the [TeF3(OH)2]⁻ anion in water (distorted square pyramid, spin multiplicity 1) was studied in B3LYP-D4/C-PCM with no outer waters, where its minimum Te–F bond length equals 2.076 Å, its length of the longest tellurium–fluorine bond equals 2.131 Å, its shortest Te–OH bond length equals 1.971 Å and its max. tellurium–hydroxide bond length r(Te–OH) equals 2.027 Å.